First-principles data

crystal, space group, functional, calculated min. direct gap [eV]
ordered Hf0.5Zr0.25Ti0.25O2, Pmm2, DFT-r2SCAN, 4.115